Simulation summary

r2SCAN run on distrontium nitride (Sr₂N) (R3̄m), (112̄0) facet, film 3.8 angstroms in thickness (remark: doubtful) finished: mean density of states in a window of roughly ±0.2 eV centred on EF = 0.339 states/eV per atom
PBE run on delta′-niobium(III) nitride finished: mean density of states in a window of roughly ±0.2 eV centred on EF = 0.203 states/eV per atom, average Fermi velocity = 4.556 10⁵ m/s